First-principles data

vdW-DF-cx run on TlSbP₂Se₆ [R3] finished: net magnetic moment μ = 0.0 μ_B/atom
r2SCAN+rVV10 run on Eu2FeO4 [I4/mmm] finished: net magnetic moment μ = 1.2 μ_B/atom
DFT (r2SCAN) run on Ta4BP [I422] finished: net magnetic moment μ = 0.0 μ_B/atom
DFT-PBE run on Cs₂Au₂Se₃ [C2/c] finished: net magnetic moment μ = 0.0 μ_B/atom